tetragonal silver cobalt oxide (No. 123) by PBE (remark: not the ground state) => density of states within about 0.2 eV of the Fermi level 0.913 states/eV per atom, mean Fermi velocity 2.516 10⁵ m/s, spin polarisation near the Fermi level -59.15 %, largest spin moment on one atom 2.597 μB
trigonal PbMg2SSe2 (No. 164) by PBEsol => volume 21.9 Å³ per atom